Computed values

Q: What does HSE06 give for the (110) CuW<sub>4</sub>Ta<sub>5</sub> surface in P4/mmm (9.1 Å thick layer)?
A: The work function is 4.88 eV.

Task: estimate the HSE06 result for a thin (001)-oriented layer of NbTi<sub>2</sub> (roughly 13 Å in thickness, outermost Ti sites occupied by Ta).
Answer: density of states within about 0.2 eV of the Fermi level 0.963 states/eV per atom

Task: estimate the r2SCAN+D4 result for a neutral carbon-on-nitrogen antisite defect (CN) in ZnHgC<sub>4</sub>N<sub>4</sub>S<sub>4</sub> in P1 (28-atom supercell, referenced to the pure elements).
Answer: formation energy 3.33 eV

Task: estimate the PBEsol result for ZnNiCoTi in I-4m2.
Answer: computed band gap 0.00 eV

Task: estimate the MVS result for chlorine on the carbon site (ClC) (site 2 of 3) in Ti<sub>8</sub>C<sub>5</sub> in R-3m (20% Cl-doped).
Answer: density of states within about 0.4 eV of the Fermi level 0.491 states/eV per atom

Q: What does HSE06 give for the (001) AlCu<sub>2</sub>Co<sub>2</sub> surface in I4/mmm (21.3 Å thick layer) (remark: doubtful)?
A: The work function is 4.34 eV.

Task: estimate the LDA result for a neutral potassium vacancy (VK) in PdK<sub>2</sub>F<sub>6</sub> in P-3m1 (27-atom supercell, referenced to the pure elements) (remark: doubtful: it includes the strain energy of another functional's geometry).
Answer: formation energy 6.51 eV

Q: What does r2SCAN give for Ga<sub>6</sub>PAs<sub>5</sub> in C2?
A: The hole mass (harmonic mean over directions) is 0.139 m_e.